Simulation summary

[PBE0-D4//rev-vdW-DF2] solid V(C8H7F3NO2)3 (C8H7F3NO2 has SMILES Cc1nc(C=C([O-])C(F)(F)F)oc1C), molecular crystal, space group P21/c, Z = 4 in the primitive cell (remark: the same calculation in rev-vdW-DF2 missed its lab check on differences between like compounds): static sublimation energy (no vibrations) = 142.6 kJ/mol, sublimation enthalpy at 298 K (estimated as the static energy minus 2RT) = 137.6 kJ/mol, D4 dispersion part of the static sublimation energy = 156.8 kJ/mol
[rev-vdW-DF2] solid Fe(C17H29)(C17H23) (C17H29 has SMILES CC(C)(C)c1cc(C(C)(C)C)[c-](C(C)(C)C)c1, C17H23 has SMILES CC(C)(C)c1c[c-](C(C)(C)C)c2ccccc12), molecular crystal, space group P21/c, Z = 4 in the primitive cell (remark: this method missed its lab check on differences between like compounds; this functional's sublimation energies depend on the pseudopotentials): static sublimation energy (no vibrations) = 148.3 kJ/mol, sublimation enthalpy at 298 K (estimated as the static energy minus 2RT) = 143.3 kJ/mol, energy to separate the crystal into unrelaxed molecules = 151.2 kJ/mol, energy change of a free molecule on relaxing from its shape in the crystal = -3.0 kJ/mol